hydroxylated monoclinic HfO2(001), with 7.6 bridging OH per nm², after adsorbing 7.6 HF per nm² (1.05 nm² cell) was studied in r2SCAN+rVV10 (remark: a rebuilt layer, which a real surface needn't reach), where its mean net atomic charge (Bader) of added F with 2 Hf neighbors equals -0.77 e and its average F-Hf distance for added F with 2 bonded Hf neighbors equals 2.082 Å.